Calculated properties

Crystal; System; Method; Remark; Average bond length d_avg of surface N coordinated to 3 metal atoms [Å]; Mean net Bader charge of surface N coordinated to 3 metal atoms [e]; avg. M–NH bond length (surface NH, bound to 3 cations) [Å]; Mean QTAIM charge of surface NH with 3 nearest-neighbour cations [e]; ⟨M–OH⟩ bond length for surface OH on 1 metal center [Å]; Average net charge from Bader analysis of surface OH coordinated to 1 metal center [e]
(11-20) slab in vacuum with 10 cation layers cleaved from bulk wurtzite GaN (space group P6_3mc); surface loading of 1 H2O for every 29 Å² of each face; r2SCAN+rVV10; not checked against measurements; 1.88; -1.55; 1.95; -1.03; 1.82; -0.67